DFT results

When the (100) facet of Ni₃CoFe₂ (C2, #5) (8.1 Å film) is calculated with DFT-PBE, the net magnetization is 1.5 μ_B/atom.